DFT results

Within DFT-r2SCAN, orthorhombic Al3NPAs [Imm2] (at 10 GPa) is found to have a d_max from As to its first coordination shell of 2.335 Å and a ΔV/V of -7.810 %.

monoclinic InGaAlVAs4 [Pm] (+1.6% uniaxial strain along [100]) was studied in DFT-r2SCAN, where its d_max from As to its first coordination shell equals 2.633 Å and its ⟨ε⊥⟩ equals -0.420 %.

Within DFT-r2SCAN, orthorhombic B4AlSb3As2 [Imm2] (+2.25% uniaxial strain along [001]) is found to have a d_max from As to its first coordination shell of 2.208 Å and a ⟨ε⊥⟩ of -0.463 %.

orthorhombic In4AlPAs4 [Imm2] was studied in DFT-HSE06, where its d_max from As to its first coordination shell equals 2.635 Å.

monoclinic AsNS2F6 [C2/m] (at 0.5 GPa) was studied in r2SCAN+D3(BJ), where its d_max from As to its first coordination shell equals 1.742 Å and its ΔV/V equals -2.669 %.

monoclinic Ga3AlNAs3 [Pm] (+0.5% biaxial strain in the (001) plane) was studied in DFT-r2SCAN, where its d_max from As to its first coordination shell equals 2.559 Å and its lattice strain Δd/d0 of the (001) planes equals -0.280 %.

monoclinic Al2In2PAs3 [C2/m] (+1.2% biaxial strain in the (001) plane) was studied in DFT-PBEsol, where its d_max from As to its first coordination shell equals 2.883 Å and its lattice strain Δd/d0 of the (001) planes equals -0.917 %.

monoclinic As2Se3 [C2/m] (+1.5% uniaxial strain along [100]) was studied in r2SCAN+D3(BJ), where its d_max from As to its first coordination shell equals 2.851 Å and its ⟨ε⊥⟩ equals -0.208 %.

orthorhombic Al3AsSb2 [Imm2] (at 3 GPa) was studied in DFT-r2SCAN, where its d_max from As to its first coordination shell equals 2.475 Å and its ΔV/V equals -4.337 %.

Within DFT-HSE06, orthorhombic Ga3Al2AsSb4 [Imm2] (+0.75% uniaxial strain along [010]) is found to have a d_max from As to its first coordination shell of 2.547 Å and a ⟨ε⊥⟩ of -0.174 %.

orthorhombic InGa6As5Sb2 [Imm2] (+2% biaxial strain in the (001) plane) was studied in DFT-r2SCAN, where its d_max from As to its first coordination shell equals 2.634 Å and its lattice strain Δd/d0 of the (001) planes equals -1.817 %.

Within r2SCAN+D3(BJ), orthorhombic GeAsSe [Pnna] is found to have a d_max from As to its first coordination shell of 2.471 Å.

orthorhombic Al4P2AsSb [Amm2] was studied in DFT-r2SCAN, where its d_max from As to its first coordination shell equals 2.488 Å.

Within DFT-r2SCAN, orthorhombic Sc4PAs3 [Cmmm] (+1.5% uniaxial strain along [010]) is found to have a d_max from As to its first coordination shell of 2.788 Å and a ⟨ε⊥⟩ of -0.219 %.

Within DFT-r2SCAN, monoclinic In6GaAs3Sb4 [Cm] (at 2 GPa) is found to have a d_max from As to its first coordination shell of 2.652 Å and a ΔV/V of -3.688 %.

orthorhombic B2PAs [Pmc21] (+2.4% biaxial strain in the (001) plane) was studied in DFT-HSE06, where its d_max from As to its first coordination shell equals 2.104 Å and its lattice strain Δd/d0 of the (001) planes equals -0.245 %.

triclinic Sn3As2SeS5 [P1] (+1% biaxial strain in the (010) plane) was studied in DFT-PBEsol, where its d_max from As to its first coordination shell equals 2.459 Å and its lattice strain Δd/d0 of the (010) planes equals -1.389 %.

Within DFT-HSE06, In3AlAs2Sb2 [Cmm2] (+1% uniaxial strain along [010]) is found to have a d_max from As to its first coordination shell of 2.684 Å and a ⟨ε⊥⟩ of -0.264 %.

Within r2SCAN+D3(BJ), monoclinic BiAsSe [C2/m] (at 2 GPa) is found to have a d_max from As to its first coordination shell of 2.454 Å and a ΔV/V of -4.401 %.

orthorhombic Cs2AuAs [Cmcm] (at 4 GPa) was studied in DFT-r2SCAN, where its d_max from As to its first coordination shell equals 2.485 Å and its ΔV/V equals -14.46 %.

monoclinic In4As2NP [Cm] (+3% uniaxial strain along [001]) was studied in DFT-r2SCAN, where its d_max from As to its first coordination shell equals 2.739 Å and its ⟨ε⊥⟩ equals -0.865 %.

Within DFT-r2SCAN, monoclinic MoAs2 [C2/m] (-1.6% biaxial strain in the (001) plane) is found to have a d_max from As to its first coordination shell of 2.910 Å and a lattice strain Δd/d0 of the (001) planes of 1.007 %.

La3Bi6SbAs2 [C2/m] (-1% biaxial strain in the (010) plane) was studied in DFT-r2SCAN, where its d_max from As to its first coordination shell equals 3.597 Å and its lattice strain Δd/d0 of the (010) planes equals 0.661 %.

triclinic SiAsS [P-1] was studied in HSE06+D3, where its d_max from As to its first coordination shell equals 2.467 Å.

GaAlAsSb [Pmm2] (at 3 GPa) was studied in DFT-r2SCAN, where its d_max from As to its first coordination shell equals 2.471 Å and its ΔV/V equals -4.269 %.

monoclinic CsZnAs [C2/m] (at 2 GPa) was studied in DFT-r2SCAN, where its d_max from As to its first coordination shell equals 2.573 Å and its ΔV/V equals -8.312 %.

monoclinic Cd2Ge2AsP3 [C2] (-2% uniaxial strain along [100]) was studied in DFT-HSE06, where its d_max from As to its first coordination shell equals 2.640 Å and its ⟨ε⊥⟩ equals 0.607 %.